| compound | symmetry | system | method | electronic DOS in a window of about ±0.2 eV centered on the Fermi energy [states/eV per atom] | average Fermi velocity [10⁵ m/s] |
|---|---|---|---|---|---|
| PtSn | P6_3/mmc | on the lattice of AuSn | r2SCAN | 0.416 | 9.112 |